Calculated properties

gas-phase reaction e + CrOBr$_3$ → CrOBr$_2$ + Br⁺ + 2e / PBE0-D3(BJ)//ωB97X-D3(BJ) (remark: not checked against measurements) / thermodynamic threshold energy at 0 K: 13.38 eV
the gas-phase ion-pair formation e⁻ + GeH2(iBu) → GeH(iBu)⁺ + H⁻ + e⁻ / ωB97M-V//ωB97X-D3(BJ) (remark: not checked against measurements) / thermodynamic threshold energy at 0 K: 9.42 eV
gas-phase reaction e + HfF$_4$(NH$_3$) → HfF$_3$(NH$_3$) + F⁺ + 2e / ωB97M-V//ωB97X-D3(BJ) (remark: not checked against measurements) / thermodynamic threshold energy at 0 K: 24.50 eV
gas-phase dissociative electron attachment e⁻ + AlCl(NEtMe) → AlCl + NEtMe⁻ / ωB97M-V//ωB97X-D3(BJ) (remark: not checked against measurements) / thermodynamic threshold energy at 0 K: 1.09 eV
gas-phase electron-impact dissociative ionization e + POF → PO⁺ + F + 2e / r2SCAN-D4//ωB97X-D3(BJ) (remark: not checked against measurements) / thermodynamic threshold energy at 0 K: 14.19 eV
gas-phase electron-impact dissociative ionization e + Y(SiH$_3$)Cl$_2$ → Y(SiH$_3$)Cl⁺ + Cl + 2e / CCSD(T)//ωB97X-D3(BJ) (remark: not checked against measurements) / thermodynamic threshold energy at 0 K: 11.79 eV
dissociative electron attachment to gas-phase Ru(CO)$_4$(NH$_3$) producing Ru(CO)$_4$⁻ and NH$_3$ / r2SCAN-D4//ωB97X-D3(BJ) (remark: not checked against measurements) / thermodynamic threshold energy at 0 K: -1.16 eV
the gas-phase dissociative ionization e⁻ + MnI(CO) → Mn(CO) + I⁺ + 2 e⁻ / B2GP-PLYP-D3(BJ)//ωB97X-D3(BJ) (remark: not checked against measurements; includes a large, rough spin-orbit shift; spin-contaminated; a ligand is only loosely held, with no true bond) / thermodynamic threshold energy at 0 K: 12.76 eV
gas-phase dissociative electron attachment e⁻ + MoCl4(OEt) → MoCl4 + OEt⁻ / ωB97M-V//ωB97X-D3(BJ) (remark: not checked against measurements) / thermodynamic threshold energy at 0 K: 0.62 eV
electron-attachment-induced cleavage of vapor-phase CH$_2$CHO into neutral C$_2$H$_3$ and the atomic oxygen anion, parent molecule: vinoxy radical / CCSD(T)//ωB97X-D3(BJ) (remark: not checked against measurements) / thermodynamic threshold energy at 0 K: 3.98 eV
electron-attachment-induced cleavage of vapor-phase SiH$_2$FCl into neutral SiH$_2$F and the atomic chlorine anion / B2GP-PLYP-D3(BJ)//ωB97X-D3(BJ) (remark: not checked against measurements) / thermodynamic threshold energy at 0 K: 1.31 eV
the gas-phase dissociative electron attachment e⁻ + MoOCl(OH) → MoO(OH) + Cl⁻ / r2SCAN-D4//ωB97X-D3(BJ) (remark: not checked against measurements) / thermodynamic threshold energy at 0 K: 0.79 eV